Ga-Zn-O in the amorphous phase (Ga:Zn at. ratio 1:5), Zn atom (neighbours O at 2.00 and 2.08 Å; H at 1.72 Å; nearest metal Zn at 2.65 Å; 1.62 Å from the defect) at an O vacancy holding one H (charge -1; as H on metal; the missing O was bonded to 4 Zn; nearest metals Zn at 1.6 Å, Zn at 1.8 Å, Zn at 1.8 Å, Zn at 2.5 Å and Zn at 3.4 Å) by DFT-r2SCAN (remark: such values missed their lab check; a learned potential made the glass; metals trap two of the electrons, and in HSE06 such forms are almost never as stable as charge +1) → ⁶⁷Zn quadrupole coupling constant (C_Q) -13.3 MHz, η (EFG) 0.68